DFT results

LAK on r2SCAN geometries gives an O atom (bonded to 3 Ga; 2.81 Å from the defect) at an O vacancy (charge +2; the missing O was bonded to 3 Ga; nearest metals Ga at 1.9 Å, Ga at 2.2 Å, Ga at 2.3 Å, Ga at 3.0 Å and Ga at 3.5 Å) in Ga-Zn-O in the amorphous phase (Ga:Zn at. ratio 5:1) (remark: such values missed their lab check; a learned potential made the glass) a ¹⁷O quadrupolar coupling constant C_Q of 4.19 MHz.
DFT (r2SCAN) predicts that an O atom (bonded to 3 In and 1 Zn; 2.98 Å from the defect) at an O vacancy (charge +2; the missing O was bonded to 1 In and 2 Ga; nearest metals Ga at 1.7 Å, In at 2.3 Å, Ga at 2.9 Å, Ga at 3.0 Å and In at 3.5 Å) in amorphous phase of In-Ga-Zn-O with 3:2:1 cation stoichiometry (remark: such values missed their lab check; a learned potential made the glass; the sign means little, as η is near 1) has a ¹⁷O quadrupolar coupling constant C_Q of -1.92 MHz and an electric-field-gradient (EFG) asymmetry η of 0.90.
HSE06 on r2SCAN geometries gives an O atom (bonded to 1 In and 2 Ga; 2.67 Å from the defect) at an O vacancy holding one H (charge +1; as H on metal; the missing O was bonded to 3 Ga; nearest metals Ga at 1.8 Å, Ga at 1.9 Å, Ga at 2.2 Å, Ga at 3.6 Å and Ga at 3.8 Å) in In-Ga-O in the amorphous phase (In:Ga at. ratio 1:5) (remark: such values missed their lab check; a learned potential made the glass) a ¹⁷O quadrupolar coupling constant C_Q of -5.81 MHz.
LAK on r2SCAN geometries predicts that an O atom (bonded to 3 Ga; 3.61 Å from the defect) at interstitial H (charge -1; as H on metal; nearest metals Ga at 1.5 Å, Ga at 3.3 Å, Zn at 3.3 Å, Ga at 3.3 Å and Ga at 3.4 Å) in Ga-Zn-O in the amorphous phase (Ga:Zn at. ratio 2:1) (remark: such values missed their lab check; a learned potential made the glass; usually not the lowest form at this charge; includes a lasting rearrangement of the glass) has a ¹⁷O quadrupolar coupling constant C_Q of 5.65 MHz.
LAK on r2SCAN geometries predicts that an O atom (bonded to 2 In and 2 Ga at 1.85 to 2.29 Å) in amorphous In-Ga oxide (In:Ga = 2:1) (defect-free, quenched sample 4) (remark: such values missed their lab check; a learned potential made the glass) has a ¹⁷O quadrupolar coupling constant C_Q of -2.29 MHz.
LAK on r2SCAN geometries gives an O atom (bonded to 2 In, 1 Ga and 1 Zn; 2.59 Å from the defect) at an O vacancy with one H 4.1 Å away (charge +1; as H on metal; the missing O was bonded to 2 Ga and 1 Zn; the metals nearest to the vacant site are Zn at 2.0 Å, Ga at 2.5 Å, Ga at 3.3 Å, In at 3.6 Å and In at 3.7 Å) in amorphous InGaZnO4 of low density (4.75 g/cm³) (remark: such values missed their lab check; a learned potential made the glass; includes a lasting rearrangement of the glass) a ¹⁷O quadrupolar coupling constant C_Q of 3.97 MHz.
HSE06 on r2SCAN geometries predicts that an O atom (bonded to 2 In and 2 Ga; to 1 In, 1 Ga and 1 Zn without the defect; 2.94 Å from the defect) at an O vacancy with one H 3.4 Å away (charge -1; as H on metal; the missing O was bonded to 2 In, 1 Ga and 1 Zn; the metals nearest to the vacant site are In at 1.5 Å, In at 1.8 Å, In at 2.6 Å, In at 2.8 Å and Ga at 3.4 Å) in amorphous phase of In-Ga-Zn-O with 2:3:1 cation stoichiometry (remark: such values missed their lab check; a learned potential made the glass; metals trap two of the electrons, and in HSE06 such forms are almost never as stable as charge +1) has a ¹⁷O quadrupolar coupling constant C_Q of 3.85 MHz.
LAK on r2SCAN geometries predicts that an O atom (bonded to 1 In and 2 Ga; 2.87 Å from the defect) at an O vacancy with one H 3.6 Å away (charge -1; as H on metal; the missing O was bonded to 1 In and 2 Ga; the metals nearest to the vacant site are In at 1.5 Å, Ga at 1.7 Å, In at 2.5 Å, Ga at 3.0 Å and Ga at 3.3 Å) in amorphous In-Ga oxide (In:Ga = 1:2) (remark: such values missed their lab check; a learned potential made the glass; metals trap two of the electrons, and in HSE06 such forms are almost never as stable as charge +1) has a ¹⁷O quadrupolar coupling constant C_Q of 4.84 MHz.
LAK on r2SCAN geometries gives an O atom (bonded to 1 In, 1 Ga and 2 Zn; 3.43 Å from the defect) at interstitial H (charge -1; as a hydroxyl; nearest metals Ga at 2.5 Å, Ga at 2.5 Å, Ga at 2.8 Å, In at 2.8 Å and In at 3.0 Å) in amorphous In-Ga-Zn oxide (In:Ga:Zn = 1:2:1) (remark: such values missed their lab check; a learned potential made the glass; it may ionize in a larger cell; metals trap two of the electrons, and in HSE06 such forms are almost never as stable as charge +1; includes a lasting rearrangement of the glass; the sign means little, as η is near 1) a ¹⁷O quadrupolar coupling constant C_Q of -3.49 MHz.
LAK on r2SCAN geometries gives an O atom (bonded to 2 In and 1 Zn; 3.95 Å from the defect) at an O vacancy (charge 0; the missing O was bonded to 4 In; nearest metals In at 1.8 Å, In at 2.0 Å, In at 2.4 Å, In at 2.7 Å and In at 3.9 Å) in amorphous phase of In-Ga-Zn-O with 10:1:1 cation stoichiometry (remark: such values missed their lab check; a learned potential made the glass) a ¹⁷O quadrupolar coupling constant C_Q of 2.64 MHz.
r2SCAN with semicore states predicts that an O atom (bonded to 2 Ga and 1 Zn at 1.85 to 2.01 Å) in Ga-Zn-O in the amorphous phase (Ga:Zn at. ratio 1:2) (pristine, quenched model 4) (remark: such values missed their lab check; a learned potential made the glass) has a ¹⁷O quadrupolar coupling constant C_Q of 4.24 MHz.
LAK on r2SCAN geometries predicts that an O atom (bonded to 2 In and 2 Zn; 4.00 Å from the defect) at interstitial H (charge -1; as a hydroxyl; nearest metals Zn at 2.3 Å, Zn at 2.5 Å, In at 2.6 Å, In at 2.6 Å and In at 2.8 Å) in In-Zn-O in the amorphous phase (In:Zn at. ratio 1:2) (remark: such values missed their lab check; a learned potential made the glass; it may ionize in a larger cell; metals trap two of the electrons, and in HSE06 such forms are almost never as stable as charge +1; includes a lasting rearrangement of the glass; the sign means little, as η is near 1) has a ¹⁷O quadrupolar coupling constant C_Q of -1.90 MHz.
LAK on r2SCAN geometries gives an O atom (bonded to 4 Ga; to 3 Ga without the defect; 3.95 Å from the defect) at interstitial H (charge +1; as a hydroxyl; nearest metals Ga at 2.3 Å, Ga at 2.4 Å, Ga at 2.4 Å, Ga at 2.5 Å and Ga at 2.9 Å) in Ga2O3 in the amorphous state (remark: such values missed their lab check; a learned potential made the glass) a ¹⁷O quadrupolar coupling constant C_Q of 1.83 MHz.
LAK on r2SCAN geometries gives an O atom (bonded to 2 In, 1 Ga and 1 Zn; 3.05 Å from the defect) at an O vacancy (charge +2; the missing O was bonded to 2 In and 1 Zn; nearest metals Zn at 2.4 Å, Zn at 2.6 Å, In at 2.7 Å, In at 3.0 Å and In at 3.1 Å) in amorphous phase of In-Ga-Zn-O with 2:1:3 cation stoichiometry (remark: such values missed their lab check; a learned potential made the glass) a ¹⁷O quadrupolar coupling constant C_Q of 2.45 MHz.